Calculated properties

Compound; Symmetry; Case; Theory; Remark; Result
Sc2NbSi2; P4/mbm; W substituting for Sc, 1 in 12; BLYP; doubtful: it includes the strain energy of another functional's geometry; ΔE_sub 1.12 eV
intermetallic W2Mo8Cr(100); C2/m; 22.9 Å slab; BEEF-vdW; -; density of states N(E) averaged over approximately E_F ± 0.2 eV 0.739 states/eV per atom
cobalt copper oxide (CoCuO3); R-3; neutral Co-on-Cu antisite (Co_Cu), 40-atom simulation cell, with respect to the elemental phases; LDA; doubtful: it includes the strain energy of another functional's geometry; ΔE_f -1.06 eV
C1 Sb2 Ti6; Fm-3m; -; GGA-PBEsol; -; density of states N(E) averaged over approximately E_F ± 0.2 eV 0.989 states/eV per atom